Computed values

crystal, system, method, remark, transition-state energy (relative to the separated reactants) [eV], activation barrier (from the adsorbed state) [eV], "shift of the transition-state energy by the inhibitor (inhibited less uninhibited surface, each at its best site) [eV]", reaction energy (from the separated reactants to the adsorbed products) [eV], reaction energy (from the separated reactants to the separated products) [eV]
a-SiO₂ (4.1 OH/nm²), "reaction O-H* + Ru(EtCp)(NC4H4) → O-Ru(EtCp)* + pyrrole (Ru(EtCp)(NC4H4) = (ethylcyclopentadienyl)(pyrrolyl)ruthenium) at a full inhibitor layer of acetic acid (bound by AcOH + OH* → C2H3O2* + H2O; 3.4 per nm²), less one molecule per cell,, A = 1.45 nm² per cell", ωB97M-V//r2SCAN+rVV10, not checked against measurements; one patch of a glass that a learned potential made; the slab has a lower form, 0.45, 1.50, 0.77, 0.17, 0.84